Computed values

We ran LDA on ZrMn2B2 [No. 139] and found that its density of states within about 0.2 eV of the Fermi level is 0.796 states/eV per atom, its spin polarisation near the Fermi level is 49.59 % and its largest spin moment on one atom is 1.112 μB.
We ran r2SCAN on NaHClBr [No. 8] and found that its mean electron mass is 0.41 m_e.
We ran r2SCAN on CsRbV2N4 [No. 216] and found that its elastic Debye temperature is 410.7 K.
We ran HSE06 on the Hf2RuPdBi2 (010) surface [No. 122] (9.0 Å film) (remark: doubtful: it includes the strain energy of another functional's geometry) and found that its surface energy is 1.41 J/m2.